We ran DFT (r2SCAN) on KCaBi (space group P4/nmm) and found that its highest Γ-point phonon frequency of the simulation cell is 221.2 cm^-1.